Task: estimate the HSE06 on r2SCAN geometries result for an H atom (neighbours Ga at 1.63 Å (which has 3 O), Zn at 1.85 Å (3 O); nearest O at 2.71 and 2.78 Å) at an O vacancy holding one H (charge +1; as H on metal; the missing O was bonded to 2 Ga and 1 Zn; nearest metals Ga at 1.8 Å, Zn at 2.0 Å, Ga at 2.8 Å, Zn at 3.2 Å and In at 3.3 Å) in non-crystalline InGaZnO4 (remark: such values missed their lab check, which had only other elements; a learned potential made the glass).
Answer: quadrupole coupling C_Q of ²H 0.071 MHz and field-gradient asymmetry η 0.22

Q: What does r²SCAN give for an H atom (neighbours In at 1.84 Å (which has 4 O), In at 2.34 Å (5 O); nearest O at 2.51 and 2.78 Å) at an O vacancy holding one H (charge +1; as H on metal; the missing O was bonded to 2 In, 1 Ga and 1 Zn; nearest metals In at 2.1 Å, In at 2.3 Å, Ga at 2.3 Å, Zn at 3.0 Å and Zn at 3.4 Å) in a-InGaZnO (In:Ga:Zn = 2:1:3) (remark: such values missed their lab check, which had only other elements; a learned potential made the glass)?
A: The quadrupole coupling C_Q of ²H is 0.039 MHz and the field-gradient asymmetry η is 0.20.